Simulation summary

Measurements on the interface of HfO2 with MoS2 find a conduction band offset of 1.52 eV (HfO2's edge is the higher, monolayer MoS2). We ran r²SCAN+rVV10 with HSE06 band edges on a film of HfO2(101) (P42/nmc) on MoS2(0001) (P63/mmc) and found that its valence band offset Ev(HfO2) − Ev(MoS2) is -2.39 eV and its conduction band offset Ec(HfO2) − Ec(MoS2) is 2.47 eV.

When a film of CaNb2O6(010) (Pbcn) on ZnS(110) (F-43m) is calculated with r²SCAN+rVV10 with HSE06 band edges, the valence band offset Ev(CaNb2O6) − Ev(ZnS) is -2.45 eV and the conduction band offset Ec(CaNb2O6) − Ec(ZnS) is -0.567 eV.